Computed values

At the r2SCAN meta-GGA level, the (100) surface of WMoC (space group P21/c) shows a WF of 3.88 eV.
According to r2SCAN meta-GGA, the (0001) Ti6In2Al2N3 surface (space group No. 166) has a WF of 3.85 eV.